Calculated properties

Crystal & Symmetry & Case & Functional & Remark & Result \\
\hline
Mo$_{5}$Ir$_{4}$Rh & P4/mmm & - & PBEsol & - & heat of formation -0.3 eV per atom \\
TaW4N5 & P-6m2 & neutral Ta vacancy, 40-atom cell, from the pure elements & vdW-DF-cx & doubtful: it includes the strain energy of another functional's geometry & E$_{f}$ 1.0 eV \\
V$_{5}$Ir & Cmmm & - & PBEsol & - & volume per atom 13 A^3/atom \\
ordered Hf$_{0.5}$Ti$_{1.5}$Ga & Pmc2$_{1}$ & - & PBEsol & - & θ$_{D}$ from the mean sound velocity 349.1 K \\
WPt$_{3}$ (100) surface & Pmmn & d$_{slab}$ = 9.1 Å & r2SCAN & - & density of states within about 0.2 eV of the Fermi energy 0.724 states/eV per atom \\
ordered In$_{0.375}$Ga$_{0.625}$Sb & Pmm2 & - & r2SCAN & - & lattice constant a 4.475 angstrom; lattice parameter b 8.951 angstrom; lattice constant c 12.46 angstrom \\
2H-ScCuO$_{2}$ & - & Mn$_{Sc}$ center, sublattice concentration 1/8 & rVV10+SOC & - & total magnetic moment per cell 3.998 μ_B; largest on-site spin moment 3.648 μ_B; maximum magnitude of the site-projected orbital moment 0.019 μ_B \\
KGaSe$_{2}$ (001) surface & C2/c & d$_{slab}$ = 16.1 Å & PBEsol & - & calculated energy band gap 2.4 eV \\
AuCuSn$_{2}$ & P$\bar{1}$ & As$_{Sn}$ center (site 3 of 3), sublattice concentration 1/12 & optPBE-vdW & doubtful: it includes the strain energy of another functional's geometry & substitution energy E$_{sub}$ 0.4 eV \\
ordered Hf$_{0.25}$Ti$_{0.75}$C & Cmce & - & PET-OMat-S (machine-learned potential) & - & volume per atom 11 A^3/atom \\
PdCuAsO & P4/nmm & - & MACE-MPA-0 (machine-learned potential) & - & heat of formation -0.3 eV per atom \\
V$_{2}$MoB$_{4}$ (100) surface & Immm & d$_{slab}$ = 6.0 Å & HSE12s & doubtful: it includes the strain energy of another functional's geometry & surface energy 3.8 J/m² \\